DFT results

Formula & Space group & Functional & Calculated VBM–CBM gap [eV] \\
\hline
tetragonal Sb1 Sc1 Se1 & P4/nmm, #129 & HSE06 & 0.0 \\
Fr3KSe2 & P-4m2 & HSE06 & 2.1 \\
cubic Na8 P4 Sn1 & Fd$\bar{3}$m, #227 & HSE06 & 1.3 \\
tetragonal Np5 P1 S4 & I4/m, #87 & HSE06 & 0.0 \\
monoclinic H2 Mn2 O6 S1 & C2/c, #15 & HSE06 & 4.8 \\
C18H6Mn3O12 & P21/c & HSE06 & 3.1 \\
ScRuGa5 & P4/mmm & r2SCAN & 0.0 \\
monoclinic Bi2 La2 O7 & P2$_{1}$, #4 & HSE06 & 1.4 \\
triclinic Fe2 Mg1 Mn2 O16 P4 & P1, #1 & HSE06 & 0.9 \\
monoclinic Ca1 Ce1 N4 Y2 & P2/m, #10 & r2SCAN & 0.8 \\
monoclinic rubidium tantalate & - & HSE06 & 5.2 \\
orthorhombic Ag2 Br5 Na2 & Ima2, #46 & r²SCAN+rVV10 & 0.0 \\
Ti3V3Sb2 & Pmm2 & r2SCAN & 0.0 \\
monoclinic Cr2 Na2 Se6 Si1 & C2/m, #12 & HSE06 & 1.9 \\
monoclinic Pt1 Rh6 Ru2 & C2/m, #12 & HSE06 & 0.0 \\
MnInPuCl6 & P-31c & HSE06 & 3.1 \\